{"formula": "HCl* on Al-terminated Al₃Ta(110)", "xc": "detailed balance with unit sticking on r2SCAN+rVV10//rev-vdW-DF2", "remark": "the same calculation in rev-vdW-DF2 missed its lab check on binding energies", "common logarithm of the desorption rate coefficient k_des in s⁻¹ at 200 °C": 11.3, "common logarithm of the desorption rate coefficient k_des in s⁻¹ at 300 °C": 11.7, "common logarithm of the desorption rate coefficient k_des in s⁻¹ at 400 °C": 11.9}
{"formula": "single gas-phase pair of neutral Na and Si atoms", "case": "lowest electronic state found, head-on collision, vs. center-of-mass energy", "xc": "scalar-relativistic PBE0", "remark": "not checked against measurements", "r_min at 1000 eV [Å]": 0.3533, "r_min at 3000 eV [Å]": 0.2172}
{"formula": "monoclinic HfO2", "sg": "P21/c", "case": "Co on Hf's site, charge -2, spin 3/2, about C1 symmetry, nucleus: O with 2 Hf at 1.98 to 2.05 Å and 1 Co at 2.09 Å, 2.09 Å from the atom with the most spin", "xc": "r2SCAN on HSE06 geometries", "¹⁷O quadrupole coupling constant [MHz]": -1.33, "net unpaired spin inside the atomic Voronoi polyhedron [electrons]": 0.038}
{"formula": "surface reaction Al(acac)I2(ads) → AlI₂(ads) + acac(ads) on RhAl(110) with Al/Rh termination", "case": "acac: acetylacetonate", "xc": "optB88-vdW//rev-vdW-DF2", "remark": "this method puts whole depositions too far uphill; an adsorbate has partly split; a pose with a barely broken bond is lower", "reaction energy for separately adsorbed reactants and products [eV]": 1.62}
{"formula": "a-SiBCN containing 8 at.% H (Si₂₈B₂₄N₅₄C₈H₁₀ cell)", "case": "one triplet O2 molecule, guest in the most stable position of one cell, its centre 3 Å from the nearest atom of the empty glass, nearest guest–host pair O–H at 2.60 Å", "xc": "PBE0-D3(BJ) on r2SCAN+rVV10 geometries", "remark": "not checked against measurements; the glass is a bond-switching model; the search can miss sites where the gas takes an electron or reacts", "solution energy (relative to the free gas, negative if bound) [eV]": -0.25}
{"formula": "amorphous phase of InGaZnO₄ (3 K/ps quench)", "case": "Ga atom (with a share of the trapped electrons; neighbours O at 1.93, 2.03, 2.03 and 2.07 Å; nearest metal Ga at 2.60 Å; 1.21 Å from the defect) at an O vacancy holding one H (charge -1; as H on metal; the missing O was bonded to 1 In, 1 Ga and 2 Zn; nearest metals Ga at 1.2 Å, Ga at 1.7 Å, Ga at 2.8 Å, Zn at 3.0 Å and In at 3.3 Å)", "xc": "LAK ΔSCF on r2SCAN geometries", "remark": "not checked against measurements; a learned potential made the glass; it may ionize in a larger cell; metals trap two of the electrons, and in HSE06 such forms are almost never as stable as charge +1; without the cell's charged background, about 0.2 eV higher per unit of positive charge", "Ga 2p BE shift vs. mean Ga BE of the defect-free film [eV]": -0.49}
{"formula": "isolated Al adatom on Al(100)", "xc": "transition-state theory on r2SCAN+rVV10", "remark": "this method missed its lab check on barriers", "Γ_hop per path in the easiest direction at 25 °C [s⁻¹]": 170, "Γ_hop per path in the easiest direction at 100 °C [s⁻¹]": 24000, "Γ_hop per path in the easiest direction at 250 °C [s⁻¹]": 6.7e+06, "Γ_hop per path in the easiest direction at 400 °C [s⁻¹]": 1.5e+08}
{"formula": "amorphous AlF3", "case": "reaction Al(PMe3)* + PMe3(g) → Al(PMe3)2* at a top Al atom (originally bonded to 5 F), 1.39 nm² cell", "xc": "RPBE//r2SCAN+rVV10", "remark": "not checked against measurements; a state may be metastable; one site of one small amorphous model", "energy change on ligand uptake [eV]": 0.08}
{"formula": "amorphous InGaZnO_x (In/Ga/Zn molar ratio 1/3/2)", "case": "defect-free", "xc": "r2SCAN with semicore states", "remark": "such values missed their lab check, which had only other elements; a learned potential made the glass", "mean absolute C_Q(¹¹⁵In), avg. of 6 quenched samples [MHz]": 226, "minimum over 6 quenched structures of the average absolute quadrupolar coupling C_Q for ¹¹⁵In [MHz]": 194, "mean absolute ¹¹⁵In quadrupolar coupling constant C_Q (maximum of 6 quenched samples) [MHz]": 275, "scatter (1σ) of the mean size of the quadrupole coupling C_Q of ¹¹⁵In (over 6 quenched samples) [MHz]": 28}
{"formula": "gas-phase reaction TaCl5 + H2 → TaHCl4 + HCl", "xc": "transition-state theory on ωB97M(2)//PBE0-D3(BJ)", "remark": "not checked against measurements", "log10 of the pseudo-first-order rate coefficient (s⁻¹) at 200 °C under 100 Pa of the co-reactant": -8.8, "log10 of the pseudo-first-order rate coefficient (s⁻¹) at 300 °C under 100 Pa of the co-reactant": -6.5, "log10 of the pseudo-first-order rate coefficient (s⁻¹) at 400 °C under 100 Pa of the co-reactant": -4.9}
{"formula": "indium zinc oxide (amorphous, 1 In per 3 Zn)", "case": "O atom (neighbours Zn at 2.04 Å (which has 4 O), In at 2.15 Å (5 O), In at 2.18 Å (5 O), In at 2.26 Å (6 O)), pristine structure from quench run 4, 1 eV line broadening, absolute energy scale set by the measured peak of ZnO", "xc": "r2SCAN with half a core hole", "remark": "not checked against measurements; a learned potential made the glass", "O K-edge absorption cross section at the 1st of 3 peaks [Mb]": 1.31, "O K-edge XANES peak height (absolute cross section, 2nd of 3 peaks) [Mb]": 0.95, "σ_abs at the 3rd of 3 O K-edge peaks [Mb]": 0.41}
{"formula": "amorphous SiO₂ surface with a Si-CH₃ density of 4.1 nm⁻²", "case": "Mo(CO)6 adsorbed, 1.45 nm² supercell", "xc": "transition-state theory on HSE06-D3(BJ)//r2SCAN+rVV10", "remark": "not checked against measurements; one patch of a glass that a learned potential made; the slab may have a lower form", "Arrhenius activation energy of molecular desorption at 250 °C [eV]": 0.55, "150 °C rate constant for desorption as the intact molecule, as log10(k/s⁻¹)": 10.2, "250 °C rate constant for desorption as the intact molecule, as log10(k/s⁻¹)": 11.5, "350 °C rate constant for desorption as the intact molecule, as log10(k/s⁻¹)": 12.3, "450 °C rate constant for desorption as the intact molecule, as log10(k/s⁻¹)": 12.9}
{"formula": "alpha-Al2O3", "sg": "R-3c", "case": "C on Al's site next to interstitial O, charge -3, atom: Al with 5 O at 1.76 to 2.27 Å and 1 C at 1.86 Å, 1.9 Å from the defect", "xc": "PBEsol ΔSCF on r2SCAN geometries", "remark": "such values missed their lab check, which had only other elements", "Al 2p BE shift vs. pristine crystal [eV]": -1.95}
{"formula": "ruthenium metal", "sg": "P6₃/mmc, #194", "case": "boron atoms inserted at random interstitial positions, N_defects/N_sites = 6.2/100", "xc": "r2SCAN on PBEsol geometries", "approximate relative contribution of ruthenium to the PDOS at EF [%]": 100, "approximate relative contribution of boron to the PDOS at EF [%]": 0.0}
{"formula": "regular C-C bond with added 2 H near the interface of SiO2 on the polar faces of 4H-SiC (model 4)", "case": "1.1 Å deep in 4H-SiC, interface 1, Si-face (0001) 4H-SiC/SiO₂", "xc": "r²SCAN", "remark": "one site in one model; the defect moves or rebonds away from this site; not checked against measurements", "binding energy (positive if bound) relative to 2 separate atoms of interstitial H 7.2 Å into the 4H-SiC (Fermi level at the VBM of 4H-SiC) [eV]": 2.22, "binding energy (positive if bound) relative to 2 separate atoms of interstitial H 7.2 Å into the 4H-SiC (Fermi level at mid-gap of 4H-SiC) [eV]": 4.83, "binding energy (positive if bound) relative to 2 separate atoms of interstitial H 7.2 Å into the 4H-SiC (Fermi level at the CBM of 4H-SiC) [eV]": 2.46}
{"formula": "wurtzite AlN containing 4.17 at.% ytterbium relative to total cations", "case": "0 GPa, one Al₄₆Yb₂N₄₈ quasirandom supercell, spatially uniform +P to −P switching through P6_3/mmc", "xc": "HSE06 on r2SCAN+rVV10 geometries", "remark": "4f levels left out", "calculated band gap Eg (at the transition state) [eV]": 4.4}